Simulation summary

Hf₃Cr₂C₂N₃ (R3m) by PBEsol => V/N 10.5 Å³ per atom
MoSn₂S₂Se₄ (P3m1) by r²SCAN => electronic DOS in a window of about ±0.2 eV centered on the Fermi energy 0.189 states/eV per atom